| crystal | system | theory | remark | result |
|---|---|---|---|---|
| Sn-substituted Pbca ZrO2 (antipolar orthorhombic), Sn/(all cations) = 6.25% | cell and ions relaxed to zero stress, single Zr30Sn2O64 SQS cell | r2SCAN meta-GGA | not checked against measurements | energy referenced to the polar Pca21 structure -7.5 meV per formula unit |
| Ge(GeH3)(SiH3)(OH)-SiH3 + H2O2 reaction in water (Ge–Si bond oxidation, cluster model of SiGe) | stepwise oxidation mechanism, 3 additional explicit waters, etchant concentration 1 mol/L | r2SCAN-D4/SMD//B3LYP-D4 | this method missed its lab check; ωB97M-V's barriers for Ge and SiGe are far above those from measured etch rates | free energy of activation ΔG_act (25 °C, max. rise from reactants or any prior minimum) 67.3 kJ/mol; base-10 logarithm of the per-bond Eyring rate in s⁻¹ at 25 °C and an etchant concentration of 1 mol L⁻¹ 1.0 |
| SiO2 on 4H-SiC(0001) and (000-1) (model 3) | C atom (bonded to 4 Si at 1.80 to 1.88 Å; 2.6 Å from the defect's centre; 1.5 Å into the 4H-SiC from the interface at the Si face (0001) of 4H-SiC) at a C dangling bond (backed by three Si, a C adatom on the hollow site) (charge -1; 0.4 Å into the amorphous SiO2 from the interface at the Si face (0001) of 4H-SiC) in a stack | HSE06 ΔSCF | atoms' shifts narrowly missed their lab check; one small model of the interface | E_B(C 1s, with defect) − E_B(C 1s, same atom without defect) -0.74 eV |
| interstitially incorporated Ru in amorphous Si3N4 | net charge +1, mean of the cells | PBEsol on r2SCAN geometries | not checked against measurements; a learned potential made the glass; the guest binds to a flaw of the glass in some cells; a lower path may be missing | barrier for 10 Å migration out of its deepest site 3.56 eV |